[DFT-HSE06] SnPb4Se2Te3 (C2/m, #12): calculated band gap = 0.7 eV
[HSEsol] ScAuSn (P63mc), (10-10) surface, 7.8 Å film: calculated band gap = 0.0 eV